First-principles data

Formula & Symmetry & Case & Method & Remark & Result \\
\hline
alpha-Al2O3 & R-3c & C on Al's site next to Ga on Al's site, charge +2, C1 symmetry, local vibrational mode: the 2nd highest of 3 & HSE06 at r²SCAN's lattice & its lab check passed, but had no case like this & mode frequency (harmonic) 1425 cm^-1 \\
Ru(0001), with a quarter layer of O in hcp hollows (2×2) & - & band of the bend of CH bonded to two C and Pt (the 4th highest in wavenumber of 5 such; 3 modes per cell) at the reacting site after the step Pt(MeCp)Me3 → C9H15Pt* + H* (Pt(MeCp)Me3 dissociates at a C-H bond of the ring's methyl), 1.0 nm² cell & PBEsol & such values missed their lab check in r2SCAN+rVV10; the product may have lower forms & harmonic freq. (intensity-weighted avg.) 876 cm^-1 \\